First-principles data

uncovered (111) face of iridium, Ni atom (in C3NiO3; bonded to 3 C, and to 3 Ir of the surface) of the adsorbed product of the step Ni(CO)4 → Ni(CO)3* + CO*, adsorbate coverage of 0.98 per nm² by PBEsol ΔSCF on r2SCAN+rVV10 geometries (remark: its lab check passed, but had no case like this; its calibration, in a metal, may not carry over; the product may have lower forms; less sure for a transition metal in a compound) -> core-level Ni 2p3/2 binding energy (from the Fermi level, calibrated to one measured line) 852.98 eV